Computed values

r²SCAN run on tetragonal V4CrCo [P4/mmm, #123] finished: mean imaginary part of the interband dielectric function from 800 to 2500 nm = 43
r²SCAN run on rhombohedral YAmN2 [R-3m, #166] finished: mean imaginary part of the interband dielectric function from 800 to 2500 nm = 10
r²SCAN run on orthorhombic Y6IrZn5 [Cmmm, #65] finished: mean imaginary part of the interband dielectric function from 800 to 2500 nm = 28
r²SCAN run on monoclinic Hf2PtP [P21/m, #11] finished: mean imaginary part of the interband dielectric function from 800 to 2500 nm = 31